Simulation summary

Calculations on VZnHgGa [Pmmm] with DFT (LDA) yield a cell volume per atom of 15 Å³ per atom.